formula & space group & system & functional & remark & EA [eV] \\
\hline
TiS2I2 & - & two-dimensional crystal & hybrid DFT (HSE06) & - & 4.66 \\
Mo2SSe2Te & - & sheet & mBEEF & doubtful & 3.84 \\
Hf2ZrTiSe8 & P2/m, monoclinic & two-dimensional crystal, 2 layers & rVV10 & - & 5.42 \\
Ra2GeO4 (001) & I4/mmm, tetragonal & 13.3 Å film & DFT (r2SCAN) & - & 0.59 \\
In2S3 (11-20) & R-3c, rhombohedral & 13.1 Å film & DFT-PBEsol & - & 5.72 \\
ferrous pseudobrookite (FeTi2O5) & - & (001) surface plane, 20.0 Å film & HISS & - & 2.77 \\
HgTeCl & P-1, triclinic & two-dimensional crystal, 3 layers & r2SCAN+D3(BJ)+SOC & - & 4.41 \\
Ca2NF (001) & Fd-3m, cubic & 7.4 Å film & hybrid DFT (HSE06) & - & 1.35 \\